CoGeHTi [P4/nmm] was studied in r2SCAN, where its average volume per atom equals 10.7 Å³ per atom.
Within r2SCAN+rVV10, Cl3OPa [P4_2/mnm] is found to have an average volume per atom of 26.3 Å³ per atom.
Within r2SCAN+rVV10, AuCs2F6K [P4/m] is found to have an average volume per atom of 19.8 Å³ per atom.
BrCl2NiTl [I4/mcm] was studied in r2SCAN+U+rVV10, where its average volume per atom equals 23.4 Å³ per atom.